{"compound": "the reaction Ir(CH2CHCH2)(CO)3* + O* → Ir(CH2CHCH2)(CO)2* + CO2* on Ir(100)", "method": "optB88-vdW//rev-vdW-DF2", "remark": "the same calculation in rev-vdW-DF2 missed its lab check; only an estimate, as no saddle converged", "activation barrier from reactants adsorbed at infinite separation [eV]": 1.25}
{"compound": "surface-hydroxylated m-ZrO2(-111) (4.5 OH_br/nm²)", "system": "surface O atom (bonded to H and Zr, and to Si of the adsorbate; 0.1 Å above the adsorbate-free surface's top heavy atom) beside intact adsorbed Si2H6, surface coverage 0.75 nm⁻²", "method": "PBEsol ΔSCF on r2SCAN+rVV10 geometries", "remark": "its lab check passed, but had no case like this; a bond of the surface opens", "O 1s binding energy (referenced to the vacuum level of the adsorbate-free surface, calibrated to one measured line) [eV]": 536.64, "O 1s relative binding energy (substrate line set to zero) [eV]": 1.81}
{"compound": "a shorted capacitor of polar (Pca21) Hf0.5Zr0.5O2 (001) between W(110) electrodes", "system": "8 cation planes thick, ordered alloy, bcc W strained to fit the film, abrupt single-domain model, polarization counted from cubic fluorite, with 1/2 H added for each outermost cation at its top interface, polarized away from the top interface", "method": "r2SCAN+rVV10", "remark": "not checked against measurements", "through-thickness electric field in the film (positive along P, negative against it) [MV/cm]": 1.5}
{"compound": "CuBr(110)", "system": "reaction Cu* + Br* + Hacac(g) → Cu vacancy + Cu(acac)(g) + HBr(g) at a top Cu atom (originally bonded to 3 Br), 1.78 nm² surface cell", "method": "r2SCAN+rVV10", "remark": "this method missed its lab check on which materials etch; the whole slab distorted, so it may not be the real surface", "net reaction energy per atom removed [eV]": 3.21}
{"compound": "SiO2 on the basal planes of 4H-SiC", "system": "Si atom (bonded to 4 C at 1.84 to 1.88 Å; bonded to the added C; 5.8 Å into the 4H-SiC from the interface at the Si face (0001) of 4H-SiC) at interstitial C (charge +1; spin moment 1 μB; 6.8 Å into the 4H-SiC from the interface at the Si face (0001) of 4H-SiC) in a stack", "method": "HSE06 ΔSCF", "remark": "atoms' shifts narrowly missed their lab check; one small model of the interface; the mean of any spin-split line; the frozen core made Si's shifts 12% too large in test molecules", "ΔEB(Si 2p) relative to the same atom in the defect-free system [eV]": 0.53}
{"compound": "amorphous InGaO_x (In/Ga = 3/1)", "system": "In atom (bonded to 6 O; 2.68 Å from the defect) at interstitial H (charge -1; as a hydroxyl; nearest metals In at 2.6 Å, In at 2.6 Å, In at 2.7 Å, In at 2.7 Å and In at 3.1 Å)", "method": "HSE06 on r2SCAN geometries", "remark": "such values missed their lab check, which had only other elements; a learned potential made the glass; metals trap two of the electrons, and in HSE06 such forms are almost never as stable as charge +1; includes a lasting rearrangement of the glass", "C_Q(¹¹⁵In) [MHz]": 223}
{"compound": "CH3CH2O on F-precovered Ru(0001) (11.8 F/nm²)", "system": "surface cell area 1.02 nm²", "method": "rev-vdW-DF2", "d(O_ads–Ru_surf), shortest [Å]": 2.08, "maximum C-H bond length within the adsorbate [Å]": 1.10, "adsorbate C–C bond length [Å]": 1.50, "d_C–O of the adsorbed species [Å]": 1.53}
{"compound": "Au_i in amorphous ZrB2", "system": "starting positions at the largest voids, after relaxation, mean over sites", "method": "RPBE on r2SCAN geometries", "remark": "the same calculation in r2SCAN missed its lab check; a learned potential made the glass; some hops end in hardly any well; single hops understate the barrier to diffusion", "minimum single-hop barrier [eV]": 2.07, "saddle-point solution energy of the lowest-barrier hop vs. bulk Au [eV]": 3.01}
{"compound": "hydroxylated (0001) surface of hexagonal La2O3 with 10.0 OH groups per nm²", "system": "surface O atom (bonded to 3 La, and to In of the adsorbate; 0.8 Å below the adsorbate-free surface's top heavy atom) beside the adsorbed product of the step O-H* + InMe3 → O-InMe2* + CH4, surface coverage 0.83 nm⁻²", "method": "r2SCAN ΔSCF on r2SCAN+rVV10 geometries", "remark": "its lab check passed, but had no case like this; one of several forms of this termination; the surface is metastable, as it has a lower form; the product may have lower forms; a little less sure, as it converged slowly", "O 1s binding energy (referenced to the vacuum level of the adsorbate-free surface, calibrated to one measured line) [eV]": 532.64}
{"compound": "α-cristobalite SiO2(101) with 4.9 single silanols per nm²", "system": "Y atom (in C12H14Y; bonded to 10 C, and to 2 O of the surface) of the adsorbed product of the step O-H* + Y(MeCp)3 → O-Y(MeCp)2* + MeCpH, coverage 0.61 per nm²", "method": "r2SCAN on r2SCAN+rVV10 geometries", "remark": "the product may have lower forms", "atoms-in-molecules (AIM) charge on Y in the ground state [e]": 2.04, "final-state Bader charge of Y, including the core-hole charge [e]": 2.16, "change in adsorbate Bader electron population from the ground state to the core-hole state (overestimates electron transfer)": 0.17}
{"compound": "amorphous mixed oxide of indium, gallium and zinc in the atomic proportions 10:1:1", "system": "O atom (bonded to 3 In; 2.84 Å from the defect) at an O vacancy (charge +2; the missing O was bonded to 4 In; nearest metals In at 2.1 Å, In at 2.4 Å, In at 2.4 Å, In at 2.7 Å and In at 3.6 Å)", "method": "LAK on r2SCAN geometries", "remark": "such values missed their lab check; a learned potential made the glass", "¹⁷O QCC (C_Q) [MHz]": 3.97}
{"compound": "monoclinic hafnia", "space_group": "P2_1/c, #14", "system": "Nb_Hf–C_O pair, charge -2, spin 1/2, on the O site with 4 Hf at a mean 2.20 Å, about C1 symmetry, nucleus: O with 3 Hf at 2.12 to 2.14 Å and 1 Nb at 2.36 Å, 2.36 Å from the atom with the most spin", "method": "r2SCAN on HSE06 geometries", "remark": "in a test radical the isotropic part was over 25% off the all-electron value", "¹⁷O isotropic hyperfine coupling constant [MHz]": -7.65, "anisotropic ¹⁷O hyperfine coupling constant b (A∥ = a + 2b) [MHz]": -2.05}
{"compound": "diffusion of the Si self-interstitial along the coincidence interface of Si-terminated NiSi2(111) with Ti-terminated TiN(111)", "system": "matched at 7:12 surface cells, rotated by 10.9°, TiN strained by -2.8% and -2.8%", "method": "RPBE", "remark": "the same calculation in r2SCAN missed its lab check; an idealized interface; a path might leave an antisite behind; the defect's lowest form includes an antisite, and might come apart", "excess migration barrier over bulk for the easiest direction [eV]": 0.60, "migration barrier in the easiest direction minus the bulk's, plus the segregation energy [eV]": -2.27}
{"compound": "Si vacancy with added 3 H near the interface of pseudomorphic Si0.75Ge0.25 on Si(001)", "system": "at a depth of 3.4 Å in the Si0.75Ge0.25 from interface 1", "method": "HSE06", "remark": "one site in one model; not checked against measurements", "energy required to remove 3 H as free atoms, with the charge staying at +1 [eV]": 9.01, "dissociation energy into 3 free H atoms, Fermi level at midgap of Si0.75Ge0.25 [eV]": 8.64, "energy to remove 3 H atoms to the free-atom limit, Fermi level at the bottom of the Si0.75Ge0.25 conduction band [eV]": 7.98}
{"compound": "hydroxylated α-Al2O3(0001) surface with 15.3 nm⁻² of bridging OH", "system": "reaction O-Ti(OiPr)3* + H2O → O-Ti(OH)(OiPr)2* + iPrOH (co-reactant's ligand exchange; following O-H* + Ti(OiPr)4 → O-Ti(OiPr)3* + iPrOH; the grafted Ti is bonded to one O and two OH of the surface), 1.37 nm² supercell", "method": "transition-state theory on rev-vdW-DF2//r2SCAN+rVV10", "remark": "r2SCAN+rVV10 missed its lab check on barriers", "lg(r/s⁻¹) per vacant site for reaction from the gas phase at 100 °C and 1 Torr": -3.0, "lg(r/s⁻¹) per vacant site for reaction from the gas phase at 200 °C and 1 Torr": -2.1, "lg(r/s⁻¹) per vacant site for reaction from the gas phase at 300 °C and 1 Torr": -1.4, "lg(r/s⁻¹) per vacant site for reaction from the gas phase at 400 °C and 1 Torr": -1.0, "log10 of the rate constant (s⁻¹) for reaction from the adsorbed state at 100 °C": -1.4, "log10 of the rate constant (s⁻¹) for reaction from the adsorbed state at 200 °C": 1.5}
{"compound": "substitutional P on the Ru site at the Σ5(210)[001] symmetric tilt grain boundary of CsCl-type RuAl", "system": "number of solute atoms per unit GB area = 0.84 nm⁻²", "method": "LAK + Landauer transport", "remark": "the same calculation in r2SCAN missed its lab check on pure metals' clean boundaries; may not be converged", "ΔγGB (specific resistance change from the clean GB) [fΩ m²]": 1.04, "resistance–area product (RA) [fΩ m²]": 2.99, "⟨R⟩, average electron reflection probability [%]": 79.9, "area-normalised Landauer conductance, G/A [×10¹⁵ S/m²]": 0.2670}